DFT results

| Compound | System | Functional | Remark | Adsorption energy, defined as E(adsorbate/surface) − E(surface) − E(free adsorbate) [eV] |
|---|---|---|---|---|
| TaI5-adsorbed α-cristobalite SiO2 (101) surface, 4.9 single silanol groups/nm² | coverage 0.61 per nm², intact | RPBE-D3//r2SCAN+rVV10 | the same calculation in r2SCAN+rVV10 missed its lab check | -0.89 |